DFT results

Mg-Mn-Sn compound MgMnSn (#129) by r2SCAN+rVV10 -> DOS within ~0.4 eV of EF 0.376 states/eV per atom, maximum local spin moment 3.834 μ_B
HfCo2Au (P4/mmm) by MS-B86bl -> DOS within ~0.4 eV of EF 0.359 states/eV per atom, degree of spin polarisation around EF -60.97 %, maximum local spin moment 0.712 μ_B